Computed values

Within HSE06 ΔSCF on r2SCAN+rVV10 geometries, a Cl atom (bonded to 2 Hf of the surface) of reacted SiMeCl3 (split into CH3Cl2Si (on Hf and O) and Cl (on Hf)) on clean (-111) face of HfO₂ in the monoclinic phase (0.76 nm⁻² coverage) (remark: not checked against measurements; other products may be lower) is found to have a core-level Cl 2p3/2 binding-energy shift (relative to Cl bonded to Si in gaseous SiMeCl3) of -2.70 eV.